DFT results

Crystal, Symmetry, Method, Elastic stiffness c44 [GPa], Poisson's ratio νH in the Hill approximation
KMgAs, "P63mc, #186", PET-OMat-S (machine-learned potential), 6.79, 0.260